{"formula": "α-cristobalite SiO2(101) with 4.9 single silanols per nm²", "case": "Nb atom (in C16H41N4Nb; bonded to 4 N, and to O of the surface) of reacted Nb(NtBu)(NEt2)3 (turned into C16H41N4Nb (with H2 from the slab, on O)), coverage 0.61 per nm²", "xc": "HSE06 ΔSCF on r²SCAN+rVV10 geometries", "remark": "not checked against measurements; other products may be lower; less sure for a transition metal in a compound", "core-level Nb 3d5/2 binding-energy shift (relative to Nb bonded to 4 N in gaseous Nb(NtBu)(NEt2)3) [eV]": 1.73}